Ni3Cu3Ga2 [Pmmm, No. 47] by DFT (LDA) (remark: doubtful: it includes the strain energy of another functional's geometry) => ΔE_f -0.27 eV/atom